formula; symmetry; case; functional; remark; result
CsLaTe2; R3m; -; SevenNet-0 (machine-learned potential); -; lowest Γ-point phonon frequency excluding acoustic modes (imaginary reported as negative) 32.94 cm-1
MgYPd(001) slab; Pnma, orthorhombic; 4.3 Å film; DFT-HSE06; doubtful: it includes the strain energy of another functional's geometry; surface energy γ 1.0 J m⁻²
Y2C; -; (001) film, about 8 Å thick, with Lu for the outermost Y; DFT-PBEsol; -; computed band gap E_g 0.0 eV
TaNbGe(001) slab; Pnma, orthorhombic; 16.9 Å film; DFT-HSE06; doubtful: it includes the strain energy of another functional's geometry; surface energy γ 2.4 J m⁻²